In2BiSbS4 (space group P2/m, No. 10)
functional: r²SCAN
computed band gap: 0.00 eV

ordered Ta1.5Nb0.5V3Al (space group R3m, No. 160)
functional: BEEF-vdW
computed band gap: 0.00 eV

indium orthoniobate (space group I-4m2, No. 119)
functional: M06-SX
computed band gap: 3.93 eV

ordered RbBeBr2.5Cl0.5 (space group Cm, No. 8)
functional: evGW@r2SCAN
computed band gap: 7.59 eV

CoRh3Si8 (space group P422)
functional: HSE
computed band gap: 0.00 eV

baddeleyite-type hafnium(IV) oxide, +1% (010) biaxial strain
functional: HSE
computed band gap: 5.70 eV
lab value: unstrained HfO2 (monoclinic, P21/c): band gap = 5.8 eV

Y2ZrAg3 (space group P-3m1), on the lattice of Y2ZrRh3
functional: HSE
computed band gap: 0.00 eV

Cu3In2AlO6 (space group C2/m)
functional: GGA-PBEsol
computed band gap: 0.75 eV

ZrInAl2 (space group I-4m2, No. 119)
functional: HISS
computed band gap: 0.00 eV

CsKAgSb (space group P21/m), -3.6% biaxial strain in the (001) plane
functional: GGA-PBEsol
computed band gap: 0.94 eV

PdAu2Zn2 (space group R-3m, No. 166), -1.5% (0001) biaxial strain
functional: HSE
computed band gap: 0.00 eV

zinc tungsten oxide (space group I41/a, No. 88)
functional: HSE
computed band gap: 3.41 eV

Rb2LaBiS4 (space group P2/m, No. 10)
functional: r2SCAN+D4
computed band gap: 2.31 eV

Sc3C (space group R-3c, No. 167)
functional: HSE
computed band gap: 0.00 eV

Zn2Al (space group Fm-3m, No. 225)
functional: HISS
computed band gap: 0.00 eV

ordered GaAs0.8Sb0.2 (space group R3m, No. 160), at p = 6 GPa
functional: DFT-LDA
computed band gap: 0.00 eV